Computed values

* FrLiCdPo2 (space group I-4m2): r²SCAN+rVV10 shifted to the HSE06 gap refractive index at 589 nm (across c) 2.96, refractive index at 589 nm (along c) 2.88
* C11H15N5OS2 (space group P-1, no. 2): r²SCAN+rVV10 shifted to the HSE06 gap refractive index at 589 nm (at 42° from a) 1.65, refractive index at 589 nm (at 26° from c) 1.80, refractive index at 589 nm (at 52° from b) 1.84
* CdZr4(PO4)6 (space group R-3, no. 148): r²SCAN shifted to the HSE06 gap refractive index at 589 nm (across c) 1.69, refractive index at 589 nm (along c) 1.70
* Na2CoSi4O10 (space group P-1, no. 2): r²SCAN+U shifted to the HSE06 gap refractive index at 589 nm (at 34° from b) 1.58, refractive index at 589 nm (at 12° from a) 1.58, refractive index at 589 nm (at 24° from c) 1.59
* BaSn(AsO4)2 (space group P-3): r²SCAN shifted to the HSE06 gap refractive index at 589 nm (across c) 1.77, refractive index at 589 nm (along c) 1.79
* C10H9N3O3 (space group P-1, no. 2): r²SCAN+rVV10 shifted to the HSE06 gap refractive index at 589 nm (at 36° from c) 1.53, refractive index at 589 nm (at 29° from a) 1.93, refractive index at 589 nm (at 31° from b) 2.20
* C9H12N2O4 (space group P21, no. 4): r²SCAN+rVV10 shifted to the HSE06 gap refractive index at 589 nm (at 23° from c) 1.77, refractive index at 589 nm (along b) 1.82, refractive index at 589 nm (at 27° from a) 1.87
* NaCaScF6 (space group P42nm, no. 102): r²SCAN shifted to the HSE06 gap refractive index at 589 nm (across c) 1.42, refractive index at 589 nm (along c) 1.44
* Nd3Ti3O8Se2 (space group P21/m, no. 11): r²SCAN+U shifted to the HSE06 gap refractive index at 589 nm (at 50° from c) 2.41, refractive index at 589 nm (at 26° from a) 2.63, refractive index at 589 nm (at 17° from b) 2.68
* Ca5P3H (space group P63/mcm, no. 193): r²SCAN shifted to the HSE06 gap refractive index at 589 nm (across c) 3.25, refractive index at 589 nm (along c) 3.26
* FrGdTe4 (space group P4/nbm): r²SCAN+rVV10 shifted to the HSE06 gap refractive index at 589 nm (across c) 4.33, refractive index at 589 nm (along c) 2.59
* C7H14N2O4 (space group P-1): r²SCAN+rVV10 shifted to the HSE06 gap refractive index at 589 nm (at 43° from b) 1.52, refractive index at 589 nm (at 12° from c) 1.65, refractive index at 589 nm (at 52° from a) 1.68